Relaxed structures from a DFT study of Si on Zr's site next to Si on Zr's site in ZrO2 (P21/c)

They can include metastable forms, forms that only their symmetry keeps from distorting, and reference structures, such as a clean host or a free molecule. Many lattices were held, and may come from another functional. Learned potentials proposed many of the starting structures, and made any amorphous part.

A supercell with the defect (96 O, 2 Si and 46 Zr atoms, charge -1, net moment 1 μB), relaxed in HSE06:
144
Lattice="-4.2917 -10.4497 -5.2508 4.2917 -10.4497 5.2508 -11.1685 5.2249 5.2802" pbc="T T T"
Zr -3.396 -10.22 -3.739
O -4.973 -9.121 -2.681
O -4.48 -6.583 -2.485
O -4.547 -11.779 -2.381
O -2.598 -9.516 -1.851
O -2.627 -4.327 -1.855
O -2.616 -14.766 -1.841
O -7.779 -9.527 -1.85
Zr -6.081 -10.673 -1.474
Zr -6.063 -5.47 -1.529
Zr -3.823 -13.285 -1.08
Zr -8.982 -8.054 -1.092
Zr -3.828 -8.08 -1.077
O -2.078 -17.45 -0.832
O -7.291 -12.159 -0.76
O -2.103 -12.151 -0.775
O -12.461 -6.89 -0.753
O -7.271 -6.924 -0.761
O -2.114 -6.928 -0.736
O -0.216 -3.991 -0.188
O -5.365 -14.441 -0.118
O -0.188 -14.377 -0.128
O -10.546 -9.173 -0.129
O -5.369 -9.19 -0.082
O -0.215 -9.188 -0.113
O -5.375 -3.964 -0.133
O -10.505 -3.943 -0.11
O -0.125 -19.524 0.032
O -10.095 -6.489 0.134
O -4.951 -11.741 0.184
O -4.936 -6.509 0.164
O 0.355 -1.461 0.439
O -3.03 -3.521 0.739
O -3.027 -13.967 0.798
O -3.004 -8.776 0.781
O -8.196 -8.748 0.775
O -13.243 -3.583 0.785
O -8.193 -3.502 0.82
Zr -1.276 -18.124 1.096
Zr -6.533 -12.861 1.129
Zr -1.327 -12.842 1.102
Zr -11.673 -7.605 1.105
Zr -6.508 -7.61 1.144
Zr -1.321 -7.635 1.138
Zr -11.651 -2.367 1.101
Zr -1.311 -2.372 1.148
Zr -6.516 -2.349 1.131
Zr 0.971 -10.277 1.449
Zr -4.224 -15.462 1.542
Zr 0.944 -15.432 1.505
Zr -9.411 -10.231 1.536
Zr -9.402 -4.996 1.545
Zr -4.254 -4.984 1.536
Zr 0.928 -4.981 1.495
Zr -4.254 0.216 1.538
Zr -4.238 -10.234 1.559
O -2.533 -16.59 1.837
O -2.506 -11.356 1.844
O -2.554 -0.917 1.847
O -7.737 -0.847 1.828
O -7.703 -11.369 1.863
O -7.728 -6.153 1.893
O -12.815 -6.118 1.892
O -2.549 -6.148 1.851
O -5.801 -14.332 2.511
O -0.648 -14.339 2.496
O -10.991 -9.082 2.508
O -5.81 -9.108 2.511
O -0.435 -9.135 2.536
O -5.811 -3.863 2.502
O -0.638 -3.875 2.483
O -10.931 -3.839 2.535
O -5.831 1.363 2.501
O -5.374 -17 2.742
O -0.161 -11.814 2.737
O -5.346 -11.787 2.782
O -10.514 -11.681 2.795
O -0.221 -6.582 2.77
O -10.491 -6.549 2.776
O -5.399 -6.542 2.834
O -5.403 -1.313 2.76
O -10.55 -1.247 2.793
O 2.039 -9.918 3.249
O -3.468 -14.767 3.42
O -8.581 -14.721 3.411
O -8.634 -9.514 3.372
O -3.382 -9.504 3.374
O -3.453 -4.285 3.377
O -8.746 0.965 3.408
O -8.638 -4.348 3.454
Zr -6.941 -15.877 3.739
Zr -1.757 -10.672 3.726
Zr -1.788 -5.467 3.729
Zr -12.083 -5.442 3.742
Zr -7.017 -0.168 3.699
Zr -12.072 -10.662 3.756
Zr -6.914 -10.645 3.751
Zr -6.961 -5.49 3.805
Zr -12.135 -0.256 3.794
Zr 0.461 -13.313 4.145
Zr -9.845 -8.075 4.13
Zr -9.852 -13.307 4.185
Zr -4.676 -13.268 4.168
Zr -4.736 -8.118 4.227
Zr 0.496 -8.039 4.198
Zr -9.834 -2.816 4.163
Zr -4.697 -2.848 4.162
Zr -9.94 2.546 4.177
O 2.352 -12.236 4.35
O -2.951 -12.153 4.475
O -8.152 -12.116 4.509
O -8.099 -7.042 4.549
O -2.982 -6.897 4.51
O -8.15 -1.691 4.452
O -1.079 -9.189 5.13
O -6.227 -4.023 5.114
O -6.493 -9.054 5.189
O -10.959 -11.666 5.412
O -5.805 -11.696 5.397
O -0.606 -11.732 5.379
O -10.917 -6.501 5.386
O -0.583 -6.549 5.366
O -10.944 -1.305 5.433
O -5.808 -1.28 5.385
O -6.052 -6.637 5.691
O -8.943 -8.781 6.009
O 1.275 -8.786 5.991
O -3.925 -8.724 6.05
O -9.015 -3.569 6.025
O -3.915 -3.573 6.019
O -9.038 1.677 6.026
Si -7.462 -7.805 6.078
Zr -2.232 -7.592 6.362
Zr -7.341 -2.348 6.377
Zr -5.209 -10.107 6.771
Zr -5.208 -5 6.863
O -8.439 -6.528 6.986
O -8.573 -0.911 7.12
O -8.582 -11.369 7.151
O -3.484 -6.175 7.157
O -6.708 -8.637 7.552
O -6.524 -3.657 7.683
O -6.482 -6.12 8.504
Si -8.12 -5.998 8.532
